Simulation summary

According to PET-MAD-S 1.6 (machine-learned potential), hexagonal VSiC₂ in P6₃mc, no. 186 has a formation energy of -0.07 eV per atom.
According to PBE+D3(BJ), hexagonal SbNbP₂I₂ in P6̄m2, no. 187 has a formation energy of 0.12 eV per atom.